compound; space group; system; functional; result
rhombohedral ordered Ge₁.₅Si₁.₅N₄; R3̄m; +2.4% uniaxial strain along [1-100]; DFT-PBEsol; "total energy per atom referenced to zero strain 8.132 meV per atom; uniaxial stress σ (positive in tension) 11.97 GPa"
trigonal Co₃Mn₂Pd; P3m1; -; PET-OMat-S (machine-learned potential); mean atomic volume 12 Å³ per atom
tetragonal B₂CNi₂Y; I4/mmm; at 10 GPa; DFT-PBE; mean atomic volume 10 Å³ per atom
orthorhombic N₃NbTa₂; Imm2; -; PET-MAD-S 1.6 (machine-learned potential); "isotropic shear modulus μ (Hill approximation) 216.2 GPa; Young's modulus E in the Hill approximation 512.7 GPa"